Calculated properties

Ca4LaSe5, (001)-oriented film, about 15 Å thick ({100} on the underlying cubic axes), with Sr for the outermost Ca by SG4 → workfunction 2.2 eV
LaYAg2 (Fm-3m), (110) surface, 13.0 Å film by DFT-HSE06 → workfunction 3.0 eV
orthorhombic Pd4Te (100) (Fdd2), 9.6 Å film by DFT-PBEsol → workfunction 4.8 eV
tetragonal WRu2Si (110) (P4/mmm), 8.1 Å film by HSEsol+SOC → workfunction 4.8 eV
tetragonal MgRu2Ge2 (100) (I4/mmm), 8.4 Å film by DFT-HSE06 → workfunction 4.6 eV
tetragonal Sc2ZrGa2 (100) (P4/mbm), 11.4 Å film by DFT-HSE06 → workfunction 3.6 eV
tetragonal Fe3Pt2Ni (110) (P4/mmm), 7.5 Å film by HISS → workfunction 4.6 eV
tetragonal La2Au2Ga (100) (P4/mbm), 7.9 Å film by TASK → workfunction 2.4 eV
TaMo6 (I4/mmm), (100) surface, 6.3 Å film by DFT-HSE06 (remark: doubtful: the cells may differ in a second way, such as a distortion that only some of them made, so their differences needn't come from the stated change) → workfunction 3.8 eV
CrAs2 (Cmc21), (010) surface, 17.0 Å film by DFT (LDA) → workfunction 5.0 eV
CaCo4Sn6, (001)-oriented film, about 9 Å thick (on the ordered crystal's own axes) by DFT-r2SCAN → workfunction 4.7 eV
Cu2Sn3 (R-3c), (0001) surface, 10.5 Å film by HISS → workfunction 4.3 eV